Relaxed structures from a DFT study of F on O's site next to interstitial H in ZrSiO4 (I41/amd)

They can include metastable forms, forms that only their symmetry keeps from distorting, and reference structures, such as a clean host or a free molecule. Many lattices were held, and may come from another functional. Learned potentials proposed many of the starting structures, and made any amorphous part.

A supercell with the defect (1 F, 1 H, 63 O, 16 Si and 16 Zr atoms), relaxed in r2SCAN:
97
Lattice="6.6228 6.6228 5.988 -6.6228 -6.6228 5.988 6.6228 -6.6228 -5.988" pbc="T T T"
O 6.636 -6.175 -4.814
Si 6.605 -4.958 -3.74
O 5.374 -4.976 -2.68
O 7.814 -4.953 -2.655
Zr 3.252 -4.979 -2.27
O 3.329 -9.502 -1.808
O 3.31 -7.064 -1.835
O 3.302 -2.887 -1.809
O 9.89 -2.851 -1.832
O 6.617 -2.883 -1.173
Zr 6.598 -4.994 -0.76
Si 3.314 -8.275 -0.748
Si 3.325 -1.659 -0.744
Si 9.943 -1.652 -0.749
O 2.081 -4.974 -0.339
O 4.518 -4.976 -0.336
O 2.089 -8.259 0.317
O 4.532 -8.274 0.329
O 8.737 -1.737 0.327
O 11.171 -1.66 0.314
O 2.121 -1.63 0.346
O 4.556 -1.634 0.32
Zr -0.007 -8.271 0.741
Si 3.3 -4.968 0.735
Zr 6.653 -1.724 0.73
Zr 0.021 -1.637 0.753
F 7.339 0.364 0.919
O 0.004 -10.362 1.175
O -0.011 -6.188 1.176
O 6.618 -6.215 1.179
O 6.634 -3.776 1.159
O 0.001 -3.738 1.185
O 3.309 -6.181 1.817
O 3.309 -3.742 1.802
O 9.935 0.434 1.782
O 3.279 0.456 1.861
H 5.573 0.533 1.906
Zr 3.304 -8.274 2.249
Si -0.004 -4.967 2.239
Si 6.635 -4.992 2.244
Zr 9.944 -1.661 2.24
Zr 3.32 -1.642 2.248
Si 6.425 1.638 2.321
O 5.427 -1.692 2.636
O -1.23 -8.3 2.665
O 1.209 -8.27 2.666
O -1.214 -1.653 2.668
O 1.227 -1.654 2.681
O 7.846 -1.651 2.665
O -1.213 -4.967 3.319
O 1.223 -4.965 3.303
O 5.416 -4.958 3.312
O 7.85 -4.968 3.319
O 7.744 1.571 3.302
O 5.36 2.039 3.519
Si -0.013 -8.288 3.734
Zr 3.338 -4.945 3.727
Si 0.001 -1.658 3.742
Si 6.624 -1.646 3.737
Zr -3.304 -4.977 3.759
Zr 3.293 1.685 3.782
O 3.346 -2.846 4.138
O -3.315 -7.074 4.162
O 3.308 -7.039 4.184
O 3.339 -0.418 4.18
O -0.031 -7.071 4.804
O -0.004 -2.883 4.81
O 6.637 -2.862 4.814
O -0.006 -0.452 4.824
O 6.562 -0.421 4.799
O 6.717 3.801 4.874
Zr 0.053 -4.962 5.191
Zr 6.641 -4.955 5.242
Si 3.315 -1.649 5.237
Zr 6.593 1.695 5.261
O 2.159 -4.838 5.581
O -4.504 -4.964 5.665
O -2.058 -5.032 5.681
O 4.564 -4.951 5.67
O 4.505 1.645 5.724
O 2.07 1.657 5.678
O 2.083 -1.67 6.298
O 4.52 -1.67 6.324
Si -3.289 -4.971 6.747
Si 3.321 -4.95 6.716
Zr -0.005 -1.699 6.749
Si 3.278 1.648 6.766
O -0.038 -3.858 7.131
O 3.283 -3.757 7.819
O -3.302 -3.735 7.798
O 3.275 0.424 7.829
O 3.299 2.865 7.839
Zr 3.305 -1.664 8.236
O 1.21 -1.686 8.645
O -1.217 -1.676 8.677
Si 0.011 -1.651 9.743
O 0.01 -0.41 10.79

A supercell with the defect (1 F, 1 H, 63 O, 16 Si and 16 Zr atoms), relaxed in HSE06:
97
Lattice="6.6228 6.6228 5.988 -6.6228 -6.6228 5.988 6.6228 -6.6228 -5.988" pbc="T T T"
O 6.637 -6.172 -4.818
Si 6.607 -4.957 -3.74
O 5.378 -4.976 -2.677
O 7.811 -4.954 -2.65
Zr 3.256 -4.977 -2.269
O 3.33 -9.5 -1.812
O 3.308 -7.067 -1.839
O 3.302 -2.884 -1.815
O 9.889 -2.85 -1.836
O 6.618 -2.885 -1.173
Zr 6.597 -5 -0.759
Si 3.314 -8.275 -0.749
Si 3.326 -1.661 -0.745
Si 9.945 -1.652 -0.75
O 2.086 -4.97 -0.342
O 4.516 -4.977 -0.339
O 2.092 -8.262 0.32
O 4.529 -8.275 0.333
O 8.741 -1.738 0.329
O 11.168 -1.658 0.318
O 4.554 -1.639 0.322
O 2.126 -1.63 0.35
Zr -0.008 -8.27 0.736
Si 3.302 -4.968 0.737
Zr 6.655 -1.734 0.72
Zr 0.023 -1.633 0.753
F 7.303 0.346 0.895
O 0.005 -10.366 1.168
O -0.008 -6.186 1.174
O 6.619 -6.214 1.176
O 6.634 -3.783 1.155
O 0.002 -3.742 1.18
O 3.309 -6.179 1.822
O 3.312 -3.746 1.808
O 9.931 0.437 1.79
O 3.286 0.458 1.865
H 5.579 0.555 1.926
Zr 3.303 -8.275 2.249
Si -0.003 -4.968 2.239
Si 6.635 -4.994 2.246
Zr 9.944 -1.664 2.24
Zr 3.323 -1.642 2.247
Si 6.418 1.665 2.338
O 5.431 -1.68 2.627
O -1.228 -8.308 2.654
O 1.205 -8.278 2.656
O -1.21 -1.654 2.664
O 1.224 -1.654 2.676
O 7.845 -1.656 2.658
O -1.21 -4.966 3.323
O 1.22 -4.965 3.308
O 5.419 -4.959 3.316
O 7.847 -4.968 3.325
O 7.739 1.587 3.311
O 5.358 2.051 3.539
Si -0.014 -8.295 3.727
Zr 3.34 -4.947 3.728
Si 0.001 -1.661 3.742
Si 6.626 -1.641 3.733
Zr -3.302 -4.979 3.762
Zr 3.293 1.684 3.787
O 3.344 -2.845 4.135
O -3.312 -7.078 4.159
O 3.309 -7.045 4.177
O 3.333 -0.423 4.175
O -0.037 -7.079 4.792
O -0.002 -2.883 4.815
O 6.633 -2.855 4.815
O -0.007 -0.457 4.828
O 6.568 -0.421 4.801
O 6.714 3.81 4.882
Zr 0.055 -4.967 5.188
Zr 6.643 -4.95 5.244
Si 3.313 -1.65 5.237
Zr 6.595 1.699 5.266
O 2.16 -4.85 5.58
O -4.498 -4.964 5.663
O -2.058 -5.031 5.677
O 4.56 -4.953 5.666
O 4.501 1.637 5.724
O 2.073 1.655 5.676
O 2.086 -1.671 6.303
O 4.515 -1.666 6.326
Si -3.285 -4.971 6.748
Si 3.32 -4.953 6.717
Zr -0.006 -1.699 6.75
Si 3.276 1.645 6.769
O -0.037 -3.854 7.13
O 3.284 -3.76 7.822
O -3.299 -3.74 7.804
O 3.273 0.426 7.837
O 3.298 2.861 7.844
Zr 3.304 -1.666 8.235
O 1.206 -1.684 8.643
O -1.214 -1.673 8.674
Si 0.01 -1.646 9.744
O 0.01 -0.408 10.796

A supercell with the defect (1 F, 1 H, 63 O, 16 Si and 16 Zr atoms), relaxed in PBEsol:
97
Lattice="6.6228 6.6228 5.988 -6.6228 -6.6228 5.988 6.6228 -6.6228 -5.988" pbc="T T T"
O 6.637 -6.177 -4.825
Si 6.605 -4.957 -3.738
O 5.371 -4.976 -2.667
O 7.817 -4.949 -2.643
Zr 3.249 -4.98 -2.271
O 3.329 -9.504 -1.82
O 3.308 -7.062 -1.845
O 3.303 -2.889 -1.823
O 9.893 -2.854 -1.841
O 6.617 -2.879 -1.156
Zr 6.598 -4.99 -0.76
Si 3.314 -8.276 -0.747
Si 3.325 -1.661 -0.744
Si 9.943 -1.65 -0.749
O 2.077 -4.972 -0.353
O 4.52 -4.975 -0.348
O 2.087 -8.263 0.332
O 4.535 -8.274 0.34
O 8.732 -1.727 0.339
O 11.172 -1.659 0.326
O 4.558 -1.633 0.334
O 2.117 -1.634 0.355
Zr -0.006 -8.27 0.746
Si 3.299 -4.968 0.734
Zr 6.652 -1.72 0.74
Zr 0.02 -1.638 0.75
F 7.354 0.394 0.962
O 0.002 -10.357 1.167
O -0.01 -6.19 1.164
O 6.618 -6.215 1.166
O 6.634 -3.77 1.15
O 0.001 -3.733 1.17
O 3.308 -6.184 1.827
O 3.31 -3.739 1.813
O 9.942 0.431 1.796
H 5.51 0.529 1.847
O 3.272 0.451 1.869
Si -0.003 -4.964 2.235
Si 6.636 -4.992 2.244
Zr 9.946 -1.661 2.242
Zr 3.319 -1.644 2.249
Zr 3.306 -8.274 2.25
Si 6.432 1.602 2.29
O 5.424 -1.689 2.629
O -1.23 -8.288 2.663
O 1.213 -8.262 2.662
O 1.23 -1.652 2.668
O 7.848 -1.657 2.656
O -1.216 -1.649 2.656
O -1.214 -4.965 3.329
O 1.227 -4.96 3.311
O 5.415 -4.959 3.324
O 7.854 -4.968 3.331
O 7.747 1.56 3.308
O 5.365 2.006 3.511
Si -0.01 -8.278 3.744
Zr 3.339 -4.946 3.725
Si 0.001 -1.651 3.74
Si 6.625 -1.65 3.742
Zr -3.303 -4.976 3.758
Zr 3.298 1.682 3.779
O 3.346 -2.851 4.129
O -3.314 -7.07 4.153
O 3.311 -7.037 4.171
O 3.339 -0.418 4.168
O -0.022 -7.061 4.836
O -0.004 -2.881 4.818
O 6.637 -2.869 4.828
O -0.005 -0.446 4.836
O 6.567 -0.424 4.816
O 6.71 3.793 4.878
Zr 6.642 -4.956 5.244
Zr 0.052 -4.949 5.189
Si 3.316 -1.651 5.239
Zr 6.594 1.691 5.25
O 2.155 -4.843 5.57
O -4.506 -4.961 5.655
O -2.056 -5.027 5.663
O 4.565 -4.953 5.657
O 4.509 1.643 5.708
O 2.068 1.658 5.666
O 2.082 -1.67 6.31
O 4.523 -1.671 6.338
Si -3.286 -4.97 6.746
Si 3.321 -4.952 6.716
Zr -0.004 -1.699 6.75
Si 3.279 1.649 6.764
O -0.036 -3.851 7.117
O 3.281 -3.755 7.829
O -3.3 -3.734 7.812
O 3.277 0.423 7.84
O 3.301 2.869 7.847
Zr 3.306 -1.664 8.237
O 1.213 -1.683 8.634
O -1.22 -1.675 8.663
Si 0.01 -1.652 9.741
O 0.008 -0.411 10.803

A supercell with the defect (1 F, 1 H, 63 O, 16 Si and 16 Zr atoms), relaxed in RPBE:
97
Lattice="6.6228 6.6228 5.988 -6.6228 -6.6228 5.988 6.6228 -6.6228 -5.988" pbc="T T T"
O 6.638 -6.179 -4.816
Si 6.605 -4.955 -3.737
O 5.366 -4.974 -2.677
O 7.82 -4.949 -2.651
Zr 3.247 -4.979 -2.272
O 3.334 -9.509 -1.809
O 3.309 -7.059 -1.838
O 3.303 -2.894 -1.81
O 9.887 -2.857 -1.835
O 6.614 -2.883 -1.165
Zr 6.597 -4.992 -0.761
Si 3.314 -8.275 -0.747
Si 3.325 -1.659 -0.744
Si 9.943 -1.651 -0.749
O 2.073 -4.975 -0.344
O 4.524 -4.976 -0.339
O 2.081 -8.259 0.32
O 4.538 -8.271 0.332
O 8.729 -1.736 0.332
O 11.178 -1.664 0.313
O 2.115 -1.629 0.348
O 4.563 -1.626 0.324
Zr -0.008 -8.267 0.746
Si 3.299 -4.967 0.734
Zr 6.65 -1.723 0.743
Zr 0.022 -1.636 0.75
F 7.365 0.387 0.982
O 0.004 -10.351 1.178
O -0.011 -6.192 1.171
O 6.619 -6.223 1.175
O 6.631 -3.77 1.158
O 0.001 -3.728 1.179
O 3.309 -6.186 1.819
O 3.309 -3.733 1.801
O 9.951 0.426 1.782
O 3.264 0.451 1.862
H 5.516 0.53 1.857
Si -0.003 -4.964 2.234
Si 6.636 -4.995 2.243
Zr 9.948 -1.662 2.241
Zr 3.32 -1.641 2.249
Zr 3.303 -8.272 2.251
Si 6.429 1.595 2.289
O 5.424 -1.691 2.635
O -1.236 -8.285 2.674
O 1.215 -8.258 2.672
O 1.235 -1.653 2.68
O 7.854 -1.662 2.669
O -1.219 -1.648 2.663
O -1.218 -4.969 3.32
O 1.23 -4.963 3.302
O 5.411 -4.959 3.314
O 7.859 -4.966 3.32
O 7.747 1.555 3.299
O 5.363 2.022 3.501
Si -0.011 -8.277 3.746
Zr 3.34 -4.945 3.725
Si 0.001 -1.652 3.74
Si 6.626 -1.651 3.742
Zr -3.303 -4.977 3.758
Zr 3.299 1.683 3.779
O 3.35 -2.852 4.135
O -3.32 -7.067 4.16
O 3.307 -7.031 4.184
O 3.345 -0.413 4.178
O -0.021 -7.057 4.832
O -0.011 -2.887 4.807
O 6.636 -2.872 4.82
O -0.005 -0.444 4.827
O 6.557 -0.418 4.804
O 6.723 3.792 4.872
Zr 0.051 -4.951 5.188
Zr 6.644 -4.954 5.244
Si 3.316 -1.65 5.238
Zr 6.593 1.694 5.247
O 2.153 -4.833 5.577
O -4.51 -4.96 5.662
O -2.052 -5.036 5.674
O 4.571 -4.948 5.666
O 4.514 1.646 5.716
O 2.065 1.658 5.675
O 2.075 -1.671 6.297
O 4.525 -1.674 6.331
Si -3.287 -4.969 6.746
Si 3.323 -4.95 6.715
Zr -0.006 -1.705 6.75
Si 3.28 1.648 6.763
O -0.04 -3.854 7.124
O 3.277 -3.752 7.822
O -3.302 -3.727 7.798
O 3.277 0.417 7.828
O 3.304 2.871 7.84
Zr 3.305 -1.665 8.237
O 1.215 -1.689 8.64
O -1.226 -1.675 8.675
Si 0.011 -1.652 9.74
O 0.011 -0.405 10.791
